Calculated properties

Calculations on Ga-doped wurtzite CdS (P6₃mc) with Ga on 2.78% of the Cd sites (5.5×10²⁰ cm⁻³) (periodic array of neutral dopants, at the undoped r2SCAN+rVV10 lattice, no spin-orbit coupling) with TASK on r2SCAN geometries (remark: the same calculation in HSE06 missed its lab check) yield a Fermi level above the valence band edge of 3.465 eV, a rise of the absorption edge of 0.808 eV, an optical effective mass of the electrons of 0.415 m_e and a unscreened plasma energy of 1.36 eV.

With rev-vdW-DF2, we obtain for an ordered monolayer of the thiol C11H22S (R-SH → RS* + ½ H2, R = undec-10-enyl) on bare Au(111) substrate (5.49 molecules per nm², 2 per cell) (remark: not checked against measurements; without the herringbone reconstruction) a work function of the uncoated surface of 5.47 eV.

Calculations on the homogeneous gas-phase protolytic reaction between TaH2(CH3)Cl2 and H2 producing TaH3Cl2 and CH4 with transition-state theory with Eckart tunneling on PW6B95-D3(BJ)//ωB97X-D3(BJ) (remark: the same calculation in ωB97M-V missed its lab check on rates) yield a log10 of the rate constant in cm³ molecule⁻¹ s⁻¹ (100 °C, high-pressure limit) of -22.2, a log10 of the rate constant in cm³ molecule⁻¹ s⁻¹ (200 °C, high-pressure limit) of -20.1, a log10 of the rate constant in cm³ molecule⁻¹ s⁻¹ (300 °C, high-pressure limit) of -18.7 and a log10 of the rate constant in cm³ molecule⁻¹ s⁻¹ (400 °C, high-pressure limit) of -17.7.

With B3LYP-D4/C-PCM, we obtain for the transition state in the aqueous oxidation of the Ge-Ge bond of Ge(GeH3)3-GeH3 (a cluster model of germanium) by H2SO5 (3 further explicit waters, etchant at 1 mol/L, its parts already together, one-step oxidation; at this point: 2 Ge-O bonds form, Ge-Ge breaks, O-O breaks and 2 H transfers) a Ge-Ge distance (bond to the leaving group) of 2.537 Å, a magnitude of the imaginary frequency of 539 cm-1, a Ge-O distance (forming bond) of 2.709 Å and an angle between the forming bond and the bond to the leaving group of 55 degrees.